We ran r²SCAN+rVV10 on the reaction Hf-N-H* + SiH2I2 → Hf-N-SiH2I* + HI (next cycle's ligand exchange; following N-H* + HfCl4 → N-HfCl3* + HCl and then N-HfCl3* + NH3 → N-HfCl2(NH2)* + HCl and then N-HfCl2(NH2)* + NH3 → N-HfCl(NH2)2* + HCl and then N-HfCl(NH2)2* + NH3 → N-Hf(NH2)3* + HCl; the grafted Hf is bonded to one N and two NH2 of the surface) on β-Si3N4(0001) with 6.0 NH2 and 6.0 NH per nm² (1.50 nm² cell) and found that its d(Si-N) of the new bond, product is 1.68 angstrom. We ran r²SCAN+rVV10 on the etch step (*Si)3SiH + NH3(g) → (*Si)2SiH(NH2) + *SiH (NH3 breaking the Si-Si back bond) on Si(111) capped by a monolayer of H, one on each topmost Si (1.15 nm² slab cell) and found that its bond length of the newly formed Si–N bond in the product state is 1.74 angstrom and its bond length of the newly formed Si–H bond in the product state is 1.49 angstrom. When the reaction SiH2Cl2(g) → SiH2Cl* + Cl* (dissociative adsorption; SiH2Cl goes to the N atom and Cl to the Ga atom) at two bonded surface atoms (bare Ga and bare N) on pristine GaN(11-20) (A<sub>cell</sub> = 1.14 nm²) is calculated with r²SCAN+rVV10, the d(Si–N) of the new bond in the product is 1.71 angstrom and the d(Cl–Ga) of the new bond in the product is 2.18 angstrom. We ran r²SCAN+rVV10 on the reaction N-H* + SiH(NMe2)3 → N-SiH(NMe2)2* + HNMe2 (first ligand exchange) on AlN(10-10) with NH<sub>2</sub> on every surface Al and H on every surface N, one per atom (in-plane supercell area 0.93 nm²) (remark: other bonds change too) and found that its d(Si-N) of the new bond, product is 1.70 angstrom. When the reaction N-H* + SiMe3(NMe2) → N-SiMe3* + HNMe2 (SiMe3(NMe2) = (dimethylamino)trimethylsilane) on aminated monoclinic HfO2(001), with 3.8 bridging NH2 and 3.8 bridging OH per nm² (1.06 nm² cell) is calculated with r²SCAN+rVV10 (remark: the slab has a lower form), the d(Si–N) of the new bond in the product is 1.75 angstrom.